First-principles data

Formula & Space group & Theory & Remark & Excess enthalpy over a mechanical mixture of Pm-3m SrPb3 and Pm-3m SrSn3 [meV atom⁻¹] \\
\hline
SrSn2Pb & P4/mmm & PBE & doubtful: the cell and its end members may not have kept one structure & 4.878 \\